cesium hexafluorotitanate in P-3m1, O incorporated on the F sublattice (OF), x_O = 5.56%; PBEsol; lattice constant a: 6.175 Å; lattice constant c: 4.995 Å; mean distance from the doped site to its nearest neighbour: 1.905 Å; change in volume per atom: 0.534 %
HfTiBN in R3m; PBE; lattice constant a: 3.192 Å; lattice constant c: 15.92 Å
C15 HfFe2, Zn incorporated on the Fe sublattice (ZnFe), on 1 of 16 sublattice sites; PBE; lattice constant a: 7.002 Å; mean distance from the doped site to its 6 nearest neighbours: 2.518 Å; change in volume per atom: 0.357 %
B6N5P in R3, C incorporated on the N sublattice (CN) (site 2 of 3), on 1 of 20 sublattice sites; r2SCAN; lattice constant a: 4.630 Å; lattice constant c: 13.34 Å; mean distance from the doped site to its 4 nearest neighbours: 1.619 Å; change in volume per atom: 0.326 %
PbSi4Ge5 in I-4; PBEsol; lattice constant a: 8.960 Å; lattice constant c: 5.682 Å
Sn3PbSe4 in Pm-3m, Ge incorporated on the Pb sublattice (GePb), on 1 of 4 sublattice sites; r2SCAN; lattice constant a: 6.015 Å; change in volume per atom: -1.710 %
Ca3Ga8 in Immm; r2SCAN; lattice constant a: 4.266 Å; lattice constant b: 4.294 Å; lattice constant c: 25.49 Å
In3Al2GaP3As3 in Cm; PBEsol; lattice constant a: 7.078 Å; lattice constant b: 12.26 Å; lattice constant c: 7.065 Å; density: 4.516 g/cm³; mean distance to the nearest neighbour: 2.428 Å; β of the conventional cell: 109.5 °
Mo4S6SeTe in Pm; PBE+D3(BJ); lattice constant a: 5.542 Å; lattice constant b: 3.205 Å; lattice constant c: 12.40 Å
Ta3TiC4 in P4/mmm, vanadium incorporated on the Ti sublattice, on 1 of 4 sublattice sites; PBEsol; lattice constant a: 3.116 Å; lattice constant c: 8.804 Å; mean distance from the doped site to its 6 nearest neighbours: 2.176 Å; change in volume per atom: -0.508 %
iron palladium in P6_3/mmc; PBEsol; lattice constant a: 2.683 Å; lattice constant c: 8.503 Å
ScRu3C in Pm-3m, Hf incorporated on the Sc sublattice (HfSc), x_Hf = 25%; PBE; lattice constant a: 4.076 Å; mean distance from the doped site to its 12 nearest neighbours: 2.864 Å; change in volume per atom: -0.005 %